Simulation summary

[a mean-field microkinetic model on rev-vdW-DF2 (worse than guessing on published processes)] thermally activated ALD of Ir on the (211) face of iridium by dosing (buta-1,3-diene)(cyclopentadienyl)iridium and then NH3, doses: 10 Pa for 2 s then 100 Pa for 10 s, with 5 s purges (remark: this model missed its lab check; every site acts as a step edge in the model; the precursor already loosens a ligand as it lands; the model has no sink for the precursor's carbon, so any that stays limits growth; no growth of Ir, with solid C favoured; that may be false, as this functional puts deposition too far uphill; a gap in growth may be false, as a full layer can jam in the model): net Ir GPC at 200 °C = 0.047 atoms/nm²